Calculated properties

crystal, case, theory, remark, result
"aqueous cleavage of the Si-O bond of Si-OH at a corner of the cube Si8O12, whose other corners bear H (a cluster model of SiO2) by HF2⁻", "3 further explicit waters, etchant at 1 mol/L, associative path", r2SCAN-D4/SMD//B3LYP-D4, this method missed its lab check, "ΔGRC relative to isolated reactants (T = 25 °C) 16.7 kJ mol⁻¹; first transition-state free energy referenced to the reactants at infinite separation (silicon–fluorine bond formation, 25 °C) 48.6 kJ mol⁻¹; free energy of intermediate 1 (adduct) at 25 °C with respect to the separated reactants 30.9 kJ mol⁻¹; Gibbs energy ΔG at 25 °C of transition state 2 (2 hydrogen transfers) referenced to infinitely separated reactants 44.5 kJ mol⁻¹; Gibbs energy ΔG of the 2nd intermediate (addition complex) relative to the infinitely separated reactants at 25 °C 39.6 kJ mol⁻¹; Gibbs free energy of TS3 (Si-O bond cleavage) relative to the separated reactants at 25 °C 51.9 kJ mol⁻¹"
Ge-Ge bond-breaking step in germanium etching by aqueous F⁻ (cluster model Ge(OH)2F-GeH3), "3 further explicit waters, etchant at 1 mol/L, associative path", r2SCAN-D4/SMD//B3LYP-D4, this method missed its lab check, "ΔGRC relative to isolated reactants (T = 25 °C) 7.4 kJ mol⁻¹; Gibbs free energy of the first transition state (Ge-O bond formation and H transfer) relative to the separated reactants at 25 °C 92.7 kJ mol⁻¹; free energy of intermediate 1 (adduct) at 25 °C with respect to the separated reactants 26.9 kJ mol⁻¹; relative free energy of TS2 at 25 °C (Ge-F bond formation, separated reactants taken as zero) 100.3 kJ mol⁻¹; Gibbs energy ΔG of the 2nd intermediate (addition complex) relative to the infinitely separated reactants at 25 °C 51.5 kJ mol⁻¹; Gibbs energy of the third transition state relative to the separated reactants, Ge-Ge breaks, 25 °C 129.0 kJ mol⁻¹"
the aqueous oxidation of the Al-N bond of AlCl2(H2O)-NH2 (a cluster model of AlN) by H2O2, "3 further explicit waters, etchant at 1 mol/L, multistep oxidation", ωB97M-V/SMD//B3LYP-D4, this method missed its lab check; includes the metal's uptake of water; the metal may hold too few waters, "ΔGRC relative to isolated reactants (T = 25 °C) -5.3 kJ mol⁻¹; Gibbs free energy of the first transition state (Al-O bond formation and H transfer) relative to the separated reactants at 25 °C 50.8 kJ mol⁻¹; ΔG(separated reactants → intermediate) at 25 °C, with the bond still intact and a new ligand other than water on the metal -1.1 kJ mol⁻¹; Gibbs energy ΔG of the post-reactive complex relative to the reactants at infinite separation (25 °C) -96.8 kJ mol⁻¹"
"Ge-H bond cleavage of cluster GeH2(SiH3)-H (SiGe model) by acid hydrolysis, H3O⁺(aq)", "3 further explicit waters, etchant at 1 mol/L, direct path with no adduct", PBE0-D3(BJ)/SMD//B3LYP-D4, this method missed its lab check, "ΔGRC relative to isolated reactants (T = 25 °C) 31.1 kJ mol⁻¹; ΔG‡ vs. separated reactants (Ge–O formation, Ge–H cleavage, 2 H transfers, 25 °C) 143.4 kJ mol⁻¹; Gibbs energy ΔG of the post-reactive complex relative to the reactants at infinite separation (25 °C) 35.0 kJ mol⁻¹"
aqueous-phase hydrolysis of the Si-N linkage by water in the SiF3-NHBH2 cluster representing SiBN, "3 further explicit waters, in pure water, associative path", ωB97M-V/C-PCM//B3LYP-D4, this method missed its lab check, ΔGRC relative to isolated reactants (T = 25 °C) 26.2 kJ mol⁻¹; free energy of intermediate 1 (adduct) at 25 °C with respect to the separated reactants 12.2 kJ mol⁻¹; Gibbs energy ΔG at 25 °C of transition state 2 (3 hydrogen transfers) referenced to infinitely separated reactants 60.4 kJ mol⁻¹; Gibbs energy ΔG of the 2nd intermediate (addition complex) relative to the infinitely separated reactants at 25 °C 19.5 kJ mol⁻¹; Gibbs energy ΔG of the post-reactive complex relative to the reactants at infinite separation (25 °C) -28.3 kJ mol⁻¹
splitting of the silicon–chlorine bond of Si(SiH3)3–Cl (a cluster mimicking silicon etched with a halogen) by OH⁻ in water, "2 further explicit waters, etchant at 1 mol/L, direct path with no adduct", LC-ωPBE-D3(BJ)/SMD//B3LYP-D4, this method missed its lab check, ΔGRC relative to isolated reactants (T = 25 °C) 33.2 kJ mol⁻¹; Gibbs energy ΔG of the post-reactive complex relative to the reactants at infinite separation (25 °C) -77.3 kJ mol⁻¹
NH3-facilitated water attack on cluster-modeled SiGe (SiH3-GeH3) with Si-Ge bond rupture in an aqueous medium, "3 further explicit waters, etchant at 1 mol/L, direct path with no adduct", ωB97M-V/SMD//B3LYP-D4, this method missed its lab check, "ΔGRC relative to isolated reactants (T = 25 °C) 29.7 kJ mol⁻¹; relative free energy of the first TS at 25 °C (Si–O formation, Si–Ge rupture and H transfer, separated reactants taken as zero) 71.7 kJ mol⁻¹; relative free energy of the post-cleavage intermediate carrying a new group on its center (25 °C, sum of isolated reactants set to zero) 43.7 kJ mol⁻¹; ΔG‡(TS2, H transfer) measured from the separated reactants at 25 °C 50.2 kJ mol⁻¹; Gibbs energy ΔG of the post-reactive complex relative to the reactants at infinite separation (25 °C) -34.9 kJ mol⁻¹"
"aqueous GaCl2(H2O)-NHGa(OH)2(H2O) + HCl reaction (Ga–N cleavage, GaN cluster model)", "3 further explicit waters, etchant at 1 mol/L, its parts already together, a path on which the metal first binds the new group", LC-ωPBE-D3(BJ)/SMD//B3LYP-D4, "this method missed its lab check; includes the metal's uptake of water; the metal may hold too few waters; forms with a further bridge, which can be much lower, were left out", "ΔGRC relative to isolated reactants (T = 25 °C) -20.1 kJ mol⁻¹; first transition-state free energy referenced to the reactants at infinite separation (gallium–chlorine bond formation, 25 °C) 6.6 kJ mol⁻¹; ΔG(separated reactants → intermediate) at 25 °C, with the bond still intact and a new ligand other than water on the metal -35.9 kJ mol⁻¹; ΔG of TS2 vs. separated reactants (Ga–N cleavage, 25 °C) 38.5 kJ mol⁻¹; Gibbs energy ΔG of the post-reactive complex relative to the reactants at infinite separation (25 °C) -54.1 kJ mol⁻¹"
aqueous-phase hydrolysis of the W-O linkage by water in the WO2(OH)-OWO2OH cluster representing WO3, "4 further explicit waters, in pure water, hydrolysis", PBE0-D3(BJ)/SMD//B3LYP-D4, "this method missed its lab check; includes the metal's uptake of water; the metal may hold too few waters; forms with a further bridge, which can be much lower, were left out", ΔGRC relative to isolated reactants (T = 25 °C) -36.7 kJ mol⁻¹; ΔGTS relative to the free reactants for W–O bond scission at 25 °C 6.2 kJ mol⁻¹; Gibbs energy ΔG of the post-reactive complex relative to the reactants at infinite separation (25 °C) -7.6 kJ mol⁻¹
aqueous cleavage of the Si-O bond of SiF3-OAl(OH)3⁻ (a cluster model of a silicate of Al) by water (helped by H3PO4), "3 further explicit waters, etchant at 1 mol/L, associative path", ωB97M-V/C-PCM//B3LYP-D4, "this method missed its lab check; includes the metal's uptake of water; the metal may hold too few waters; forms with a further bridge, which can be much lower, were left out", ΔGRC relative to isolated reactants (T = 25 °C) 1.4 kJ mol⁻¹; Gibbs free energy of the first transition state (Si-O bond formation and H transfer) relative to the separated reactants at 25 °C 18.2 kJ mol⁻¹; free energy of intermediate 1 (adduct) at 25 °C with respect to the separated reactants 5.8 kJ mol⁻¹; Gibbs energy ΔG at 25 °C of transition state 2 (2 hydrogen transfers) referenced to infinitely separated reactants 5.5 kJ mol⁻¹; Gibbs energy ΔG of the 2nd intermediate (addition complex) relative to the infinitely separated reactants at 25 °C -3.9 kJ mol⁻¹; ΔG(isolated reactants → TS3) at 25 °C with the Si-O bond forming in TS3 24.6 kJ mol⁻¹
"OH⁻-driven scission of the Ge–O bond of Ge(GeH3)2(OH)–OGeH3, a cluster model of native germanium oxide, in aqueous solution", "3 further explicit waters, etchant at 1 mol/L, associative path", r2SCAN-D4/SMD//B3LYP-D4, this method missed its lab check, "ΔGRC relative to isolated reactants (T = 25 °C) 5.2 kJ mol⁻¹; Gibbs free energy of the first transition state (Ge-O bond formation and H transfer) relative to the separated reactants at 25 °C 33.3 kJ mol⁻¹; Gibbs free energy of the intermediate (adduct) relative to the separated reactants at 25 °C 22.2 kJ mol⁻¹; ΔG of TS2 vs. separated reactants (Ge–O cleavage, 25 °C) 28.8 kJ mol⁻¹; Gibbs energy ΔG of the post-reactive complex relative to the reactants at infinite separation (25 °C) 4.3 kJ mol⁻¹"
"aqueous oxidation of the Si-Ge bond of Si(OH)-Ge at a corner of a ten-atom cage cut from silicon and capped with H, as on a (111) face, with Si elsewhere (a cluster model of SiGe) by H2O2", "3 further explicit waters, etchant at 1 mol/L, multistep oxidation", r2SCAN-D4/SMD//B3LYP-D4, this method missed its lab check, "ΔGRC relative to isolated reactants (T = 25 °C) 16.3 kJ mol⁻¹; free energy of intermediate 1 (adduct) at 25 °C with respect to the separated reactants 60.6 kJ mol⁻¹; ΔG‡(TS2, H transfer) measured from the separated reactants at 25 °C 61.8 kJ mol⁻¹; Gibbs energy ΔG of the 2nd intermediate (addition complex) relative to the infinitely separated reactants at 25 °C 60.2 kJ mol⁻¹; Gibbs energy of the third transition state relative to the separated reactants (Ge-O forms, Si-Ge breaks, O-O breaks and 3 H transfers, 25 °C) 52.1 kJ/mol; Gibbs energy ΔG of the post-reactive complex relative to the reactants at infinite separation (25 °C) -409.4 kJ mol⁻¹"
the aqueous cleavage of the Ge-Ge bond of GeH2(GeH3)-GeH3 (a cluster model of germanium) by water, "no further explicit waters, etchant at 1 mol/L, direct path with no adduct", DLPNO-CCSD(T)/CBS//B3LYP-D4 plus ωB97M-V/SMD solvation, this method missed its lab check, "ΔGRC relative to isolated reactants (T = 25 °C) 12.0 kJ mol⁻¹; ΔGTS (relative to separated reactants, Ge-O formation, Ge-Ge cleavage, H transfer, T = 25 °C) 211.8 kJ mol⁻¹; Gibbs energy ΔG of the post-reactive complex relative to the reactants at infinite separation (25 °C) 38.7 kJ mol⁻¹"
"reaction of SiH2(OH)-SiH3 with H2O2/NH3 in water (Si-Si bond oxidation, silicon cluster model)", "3 further explicit waters, etchant at 1 mol/L, its parts already together, multistep oxidation", r2SCAN-D4/SMD//B3LYP-D4, this method missed its lab check, "ΔGRC relative to isolated reactants (T = 25 °C) 6.1 kJ mol⁻¹; Gibbs free energy of the first transition state (Si-O bond formation and H transfer) relative to the separated reactants at 25 °C 29.0 kJ mol⁻¹; Gibbs free energy of the intermediate (adduct) relative to the separated reactants at 25 °C 27.5 kJ mol⁻¹; Gibbs free energy of TS2 (Si–O formation, Si–Si and O–O cleavage, H transfer) relative to the separated reactants at 25 °C 18.3 kJ mol⁻¹; Gibbs energy ΔG of the post-reactive complex relative to the reactants at infinite separation (25 °C) -515.5 kJ mol⁻¹"
aqueous peracetic acid–HF oxidation of the Si–Si bond of SiH2(OH)–SiH3 as a molecular model of silicon, "3 further explicit waters, etchant at 1 mol/L, its parts already together, multistep oxidation", r2SCAN-D4/SMD//B3LYP-D4, this method missed its lab check, ΔGRC relative to isolated reactants (T = 25 °C) 16.3 kJ mol⁻¹; Gibbs free energy of the first transition state (Si-O bond formation and H transfer) relative to the separated reactants at 25 °C 55.9 kJ mol⁻¹; Gibbs free energy of the intermediate (adduct) relative to the separated reactants at 25 °C 53.1 kJ mol⁻¹; relative free energy ΔG of transition state 2 (3 H transfers accompanying Si–O formation and rupture of Si–Si and O–O) at 25 °C with the separated reactants taken as zero 44.3 kJ mol⁻¹; Gibbs energy ΔG of the post-reactive complex relative to the reactants at infinite separation (25 °C) -511.1 kJ mol⁻¹
reaction in which H2O2 oxidizes the Si-Si bond of the silicon model cluster SiF3-SiH(SiH3)2 in water, "3 further explicit waters, etchant at 1 mol/L, multistep oxidation", ωB97M-V/C-PCM//B3LYP-D4, this method missed its lab check, "ΔGRC relative to isolated reactants (T = 25 °C) 28.4 kJ mol⁻¹; Gibbs free energy of the first transition state (Si-O bond formation and H transfer) relative to the separated reactants at 25 °C 39.1 kJ mol⁻¹; Gibbs free energy of the intermediate (adduct) relative to the separated reactants at 25 °C 43.6 kJ mol⁻¹; Gibbs free energy of TS2 (Si–O formation, Si–Si and O–O cleavage, H transfer) relative to the separated reactants at 25 °C 71.1 kJ mol⁻¹; Gibbs energy ΔG of the post-reactive complex relative to the reactants at infinite separation (25 °C) -492.8 kJ mol⁻¹"
In-N bond breaking by F⁻(aq) in InN modeled as an In(OH)F(H2O)-NHIn(OH)2(H2O) cluster, "3 further explicit waters, etchant at 1 mol/L, a path on which the metal first binds the new group", ωB97M-V/SMD//B3LYP-D4, "this method missed its lab check; includes the metal's uptake of water; the metal may hold too few waters; forms with a further bridge, which can be much lower, were left out", "ΔGRC relative to isolated reactants (T = 25 °C) -27.4 kJ mol⁻¹; free energy ΔG at 25 °C of the first activated complex, in which In-F forms as In-O breaks, taking the separated reactants as zero -2.9 kJ mol⁻¹; ΔG(separated reactants → intermediate) at 25 °C, with the bond still intact and a new ligand other than water on the metal -31.0 kJ mol⁻¹; Gibbs energy ΔG of the post-reactive complex relative to the reactants at infinite separation (25 °C) -42.9 kJ mol⁻¹"
the aqueous cleavage of the In-N bond of InF2(H2O)-NHIn(OH)2(H2O) (a cluster model of InN) by H2O2 (keeping its O-O bond), "3 further explicit waters, etchant at 1 mol/L, a path on which the metal first binds the new group", r2SCAN-D4/SMD//B3LYP-D4, "this method missed its lab check; includes the metal's uptake of water; the metal may hold too few waters; forms with a further bridge, which can be much lower, were left out", "ΔGRC relative to isolated reactants (T = 25 °C) -67.3 kJ mol⁻¹; first transition-state free energy referenced to the reactants at infinite separation (indium–oxygen bond formation, 25 °C) -37.0 kJ mol⁻¹; ΔG(separated reactants → intermediate) at 25 °C, with the bond still intact and a new ligand other than water on the metal -64.5 kJ mol⁻¹; G(TS2) − ΣG(isolated reactants) for In–N bond breaking with 2 H transfers at 25 °C -3.3 kJ mol⁻¹; Gibbs energy ΔG of the post-reactive complex relative to the reactants at infinite separation (25 °C) -83.7 kJ mol⁻¹"
the aqueous cleavage of the Hf-O bond of Hf(OH)3-OY(OH)2(H2O) (a cluster model of doped or mixed HfO2) by HF2⁻, "3 further explicit waters, etchant at 1 mol/L, a path on which the metal first binds the new group", PBE0-D3(BJ)/SMD//B3LYP-D4, "this method missed its lab check; includes the metal's uptake of water; the metal may hold too few waters; forms with a further bridge, which can be much lower, were left out", "ΔGRC relative to isolated reactants (T = 25 °C) -91.1 kJ mol⁻¹; relative free energy of TS2 at 25 °C (Hf-F bond formation, separated reactants taken as zero) -74.5 kJ mol⁻¹; Gibbs free energy of the second intermediate (bond intact, new non-water ligand on the metal) relative to the separated reactants at 25 °C -150.6 kJ mol⁻¹"
the aqueous cleavage of the Hf-N bond of HfF3-NH2 (a cluster model of the oxidised surface of a nitride of Hf) by HF with H3O⁺, "3 further explicit waters, etchant at 1 mol/L, its parts already together, a path on which the metal first binds the new group", LC-ωPBE-D3(BJ)/SMD//B3LYP-D4, this method missed its lab check; includes the metal's uptake of water; the metal may hold too few waters, "ΔGRC relative to isolated reactants (T = 25 °C) -169.2 kJ mol⁻¹; Gibbs free energy of the first transition state (Hf-F bond formation and H transfer) relative to the separated reactants at 25 °C -147.6 kJ mol⁻¹; ΔG(separated reactants → intermediate) at 25 °C, with the bond still intact and a new ligand other than water on the metal -191.3 kJ mol⁻¹; G(TS2) − ΣG(isolated reactants) for Hf–N bond breaking with 2 H transfers at 25 °C -138.9 kJ mol⁻¹; Gibbs energy ΔG of the post-reactive complex relative to the reactants at infinite separation (25 °C) -240.6 kJ mol⁻¹"
"hydrated F⁻ cleaving the Si-Si bond of SiH3-SiH3, a cluster model of silicon", "2 further explicit waters, etchant at 1 mol/L, associative path", ωB97M-V/SMD//B3LYP-D4, this method missed its lab check, "ΔGRC relative to isolated reactants (T = 25 °C) 28.2 kJ mol⁻¹; first transition-state free energy referenced to the reactants at infinite separation (silicon–fluorine bond formation, 25 °C) 42.2 kJ mol⁻¹; free energy of intermediate 1 (adduct) at 25 °C with respect to the separated reactants 37.4 kJ mol⁻¹; Gibbs free energy change at 25 °C from the separated reactants to the second intermediate, with the bond broken and a new group bonded to the central atom 70.9 kJ mol⁻¹; relative Gibbs energy of IM3 at 25 °C (bond broken, new group bound to the center, separated reactants = 0) 64.5 kJ mol⁻¹; ΔG_TS4 relative to the sum of the isolated reactants (H transfer, T = 25 °C) 64.5 kJ mol⁻¹"
aqueous cleavage of the Si-O bond of Si(OPO(OH)2)(OSiH3)2-OSiH3 (a cluster model of SiO2) by H3PO4, "3 further explicit waters, etchant at 1 mol/L, associative path", LC-ωPBE-D3(BJ)/SMD//B3LYP-D4, this method missed its lab check, ΔGRC relative to isolated reactants (T = 25 °C) -13.4 kJ mol⁻¹
aqueous cleavage of the Si-O bond of Si(OH)3-OB(OH)2 (a cluster model of borosilicate glass) by HF2⁻ with NH4⁺, "3 further explicit waters, etchant at 1 mol/L, its parts already together, associative path", ωB97M-V/C-PCM//B3LYP-D4, this method missed its lab check, "ΔGRC relative to isolated reactants (T = 25 °C) 8.5 kJ mol⁻¹; first transition-state free energy referenced to the reactants at infinite separation (silicon–fluorine bond formation, 25 °C) 32.5 kJ mol⁻¹; free energy of intermediate 1 (adduct) at 25 °C with respect to the separated reactants 24.0 kJ mol⁻¹; Gibbs energy ΔG at 25 °C of transition state 2 (2 hydrogen transfers) referenced to infinitely separated reactants 39.9 kJ mol⁻¹; Gibbs energy ΔG of the 2nd intermediate (addition complex) relative to the infinitely separated reactants at 25 °C 31.1 kJ mol⁻¹; Gibbs free energy of TS3 (Si-O bond cleavage) relative to the separated reactants at 25 °C 32.8 kJ mol⁻¹"
the aqueous cleavage of the Si-O bond of Si(OH)F2-OSiH3 (a cluster model of SiO2) by acid hydrolysis with H3O⁺, "2 further explicit waters, etchant at 1 mol/L, associative path", ωB97M-V/C-PCM//B3LYP-D4, "this method missed its lab check; probably too high, as the hydronium must stay beside the bond", "ΔGRC relative to isolated reactants (T = 25 °C) 33.9 kJ mol⁻¹; first transition-state free energy referenced to the reactants at infinite separation (silicon–oxygen bond formation, 25 °C) 64.4 kJ mol⁻¹; free energy of intermediate 1 (adduct) at 25 °C with respect to the separated reactants 62.6 kJ mol⁻¹; ΔG‡(TS2, H transfer) measured from the separated reactants at 25 °C 85.3 kJ mol⁻¹; Gibbs energy ΔG of the 2nd intermediate (addition complex) relative to the infinitely separated reactants at 25 °C 77.1 kJ mol⁻¹; Gibbs free energy of TS3 (H transfer) relative to the separated reactants at 25 °C 84.0 kJ mol⁻¹"